Simulation summary

Crystal	Theory	Grain-boundary segregation free energy ΔG_seg [eV]	Strongest segregation energy [eV]	Volume change per solute atom [Å³]
Ta host with In solute at T = 450 K	r2SCAN meta-GGA	-0.346	-0.279	2.818
Ru host with Au solute at T = 900 K	r2SCAN meta-GGA	-0.654	-0.930	3.464
Ru host with F solute at T = 650 K	r2SCAN meta-GGA	-1.786	-2.115	-0.075
W host with Ru solute at T = 700 K	r2SCAN meta-GGA	-1.352	-1.842	-1.932
Ru host with Fe solute at T = 800 K	r2SCAN meta-GGA	-0.357	-0.449	-1.181
Ru host with Hf solute at T = 550 K	r2SCAN meta-GGA	-0.532	-0.791	6.282
Ta host with V solute at T = 900 K	r2SCAN meta-GGA	-0.366	-0.472	-3.484
Ir host with Rh solute at T = 800 K	r2SCAN meta-GGA	-0.091	-0.118	-0.523
Zn in Ti at 750 K	r2SCAN meta-GGA	-0.240	-0.237	-4.047
W host with Au solute at T = 450 K	r2SCAN meta-GGA	-1.834	-2.138	1.442
Si-doped hcp-Co at 850 K	r2SCAN meta-GGA	-0.260	-0.165	0.258
Al host with Cu solute at T = 600 K	r2SCAN meta-GGA	-0.311	-0.585	-5.440
Al host with Ca solute at T = 550 K	r2SCAN meta-GGA	-1.154	-1.441	17.385
Ti host with Se solute at T = 900 K	r2SCAN meta-GGA	-0.635	-0.810	-4.565
Ga in Au at 650 K	r2SCAN meta-GGA	-0.373	-0.392	-1.578
Sn in Rh at 400 K	r2SCAN meta-GGA	-0.482	-0.615	5.437
Ru host with Ni solute at T = 700 K	r2SCAN meta-GGA	-0.362	-0.709	-2.390
Ti in Ag at 450 K	r2SCAN meta-GGA	-0.051	-0.080	0.400
Ir host with Os solute at T = 400 K	r2SCAN meta-GGA	-0.075	-0.106	-0.210
W host with Rh solute at T = 500 K	r2SCAN meta-GGA	-1.695	-2.209	-1.604
Mn in Rh at 550 K	r2SCAN meta-GGA	-0.131	-0.146	0.008
Co host with Ga solute at T = 750 K	r2SCAN meta-GGA	-0.217	-0.391	2.503
Mo host with Nb solute at T = 500 K	r2SCAN meta-GGA	-0.137	-0.339	2.047
H in Ni at 550 K	r2SCAN meta-GGA	-0.285	-0.306	2.160
Rh host with F solute at T = 550 K	r2SCAN meta-GGA	-1.367	-1.447	-0.531
Pt in hcp Co at 800 K	r2SCAN meta-GGA	-0.157	-0.281	5.925
Zn in Cu at 650 K	r2SCAN meta-GGA	-0.135	-0.183	1.905
Ir host with C solute at T = 900 K	r2SCAN meta-GGA	-1.487	-1.714	8.209
W host with N solute at T = 400 K	r2SCAN meta-GGA	-2.917	-3.320	7.709
Ir host with Ge solute at T = 600 K	r2SCAN meta-GGA	-0.918	-1.344	0.258
Ag host with Zn solute at T = 550 K	r2SCAN meta-GGA	-0.160	-0.273	-3.119
Au host with Cr solute at T = 800 K	r2SCAN meta-GGA	-0.151	-0.031	-1.856